| Crystal | System | Functional | Remark | C_Q (e²qQ/h) of ¹⁷O [MHz] |
|---|---|---|---|---|
| amorphous InGaZnO4 (cooled at 3 K/ps) | O atom (bonded to 2 In and 1 Ga; 2.91 Å from the defect) at an O vacancy (charge 0; the missing O was bonded to 1 In, 1 Ga and 2 Zn; nearest metals Ga at 1.5 Å, Zn at 1.5 Å, In at 2.2 Å, Zn at 2.5 Å and Zn at 3.6 Å) | LAK on r2SCAN geometries | such values missed their lab check; a learned potential made the glass | 2.84 |